First-principles data

When orthorhombic ZnSnAsP in I212121 (+3.6% uniaxial strain along [100], other dimensions held) is calculated with M06-SX, the computed band gap is 1.0 eV.
We ran DFT (PBEsol) on trigonal Zr2N2Te in P-3m1 (+0.75% uniaxial strain along [11-20]) and found that its mean atomic volume is 16 Å^3/atom.